## SrTi₂O₅ in C2, no. 5
r2SCAN meta-GGA results
shear modulus: 80 GPa
Young's modulus: 205 GPa

## Cu₆Be₆Zn in I4/mmm, no. 139
r2SCAN meta-GGA results
root-mean-square Fermi velocity: 10.71 10⁵ m/s

## LiGaAlSiSb in R3m, no. 160, (112̄0) surface plane
r2SCAN meta-GGA results
ionization potential: 4.4 eV

## La4Se3S in Pm-3m
r2SCAN+rVV10 results
shear modulus: 37 GPa
Young's modulus: 95 GPa

## BeSiB₂O₆ in Fdd2, no. 43
DD-r2SCANH results
excess of the least direct gap over the band gap by DD-r2SCANH: 0.08 eV

## Ga₂Se₅ in Pnn2, no. 34
r2SCAN+rVV10 results
magnetic moment: 0.0 μB/atom

## V₅S₈ in C2/m, no. 12
time-dependent r2SCAN results
main peak of electron energy loss by TDDFT: 22.6 eV

## Ti4GeV2O15 in C2/c
r2SCAN+U results
volume: 10 Å³/atom

## CrNbO4 in P2/c
r2SCAN meta-GGA results
volume: 12 Å³/atom

## Rb2MgSnTe4 in I-42m
r2SCAN+rVV10 results
density: 4.79 g/cm³
energy above competing phases: -31 meV/atom
cohesive energy: 3.05 eV/atom

## Ge₄SiTe₅ in R3m, no. 160, temperature: 600, bands: hse06, carriers: electrons, doping: 19
strained cells' stresses (r2SCAN+rVV10) results
longitudinal modulus, as AMSET was given it: 80 GPa

## YSbO₄ in C2/c, no. 15
r2SCAN meta-GGA results
formation energy: -2.6 eV/atom

## In₃GaSe₃ in Pnnm, no. 58
r2SCAN meta-GGA results
density: 5.66 g/cm³
energy above competing phases: 31 meV/atom
cohesive energy: 3.07 eV/atom

## Ba₃LaZr₂Ti₂N₈ in P4mm, no. 99
r2SCAN+rVV10 results
volume: 16 Å³/atom

## Ca₂GeO₄ in Cmce, no. 64
r2SCAN meta-GGA results
calculated least direct gap: 4.16 eV

## GaO in Pnnm
r2SCAN with independent particles and HSE06's gap, where absorption reaches 1 per μm results
photon energy at which absorption reaches 1 per μm: 3.03 eV

## K₃Cu₃SeS₂ in Cmcm, no. 63
r2SCAN+rVV10 with independent particles and HSE06's gap, where absorption reaches 1 per μm results
photon energy at which absorption reaches 1 per μm: 1.64 eV

## AuSbTe in C2/m
HSE06 hybrid DFT results
calculated band gap: 0.0 eV

## Ga₃Al₃O₈ in P1̄, no. 2
r2SCAN meta-GGA results
magnetic moment: 0.0 μB/atom

## CrVON in Pmm2, (101) surface
r2SCAN meta-GGA results
surface energy: 1.3 J/m2

## CuO in P4₂/m, no. 84
r2SCAN+U results
density: 6.58 g/cm³
energy above competing phases: 48 meV/atom
measured: CuO (tenorite, C2/c): density 6450 kg/m³

## Y₅Ge₃ in P6₃/mcm, no. 193
r2SCAN meta-GGA results
volume: 25 Å³/atom

## LiHg₂InTe₄ in I4̄, no. 82, temperature: 300
r2SCAN meta-GGA results
lattice thermal conductivity along c at 300 K by the Boltzmann equation in r2SCAN: 0.63 W/(m K)

## Ge₂Se₃ in R3̄m, no. 166
r2SCAN+rVV10 results
spin polarisation of the current, negative for the minority spin: 0.00 %
root-mean-square Fermi velocity: 5.26 10⁵ m/s
lowest plasma frequency of any direction: 2.78 eV
resistivity times mean free path: 20.1 10⁻¹⁶ Ω m²
resistivity times mean free path, along the best axis: 17.4 10⁻¹⁶ Ω m²
resistivity times mean free path, along the worst axis: 29.2 10⁻¹⁶ Ω m²